Computed values

r²SCAN with a full core hole predicts that an O atom (neighbours In at 2.09 Å (which has 5 O), In at 2.21 Å (6 O), In at 2.22 Å (6 O), In at 2.45 Å (6 O)) in a-InGaZnO4 (low density, 5.53 g/cc) (sample 2, generated by quenching, no defect introduced, smeared by 1 eV, energy axis anchored to the peak position measured for ZnO) (remark: such values missed their lab check; a learned potential made the glass) has a leading-edge position of the O K-edge XAS at σ_abs = 0.25 Mb of 531.09 eV, an intensity-weighted mean energy of the O K-edge absorption (528–548 eV) of 538.15 eV, an energy of the 1st of 3 peaks in the oxygen K-edge X-ray absorption spectrum of 532.9 eV, a position of the 2nd of 3 oxygen K-edge absorption peaks of 538.2 eV and a photon energy at the 3rd of 3 O K-edge absorption maxima of 545.9 eV.